DFT results

Within GGA-PBEsol, diffusion of the pair of substitutional S and a vacancy on Si sites along the coincidence interface of tetragonal WSi2(110) with Ti-terminated TiN(111) (matched at 4:9 surface cells, rotated by 0.2°, TiN strained by 1.2% and 0.4%) (remark: the same calculation in r2SCAN missed its lab check; an idealized interface) is found to have a segregation energy of the defect from the WSi2 lattice interior (negative = trapped at the boundary) of -1.77 eV.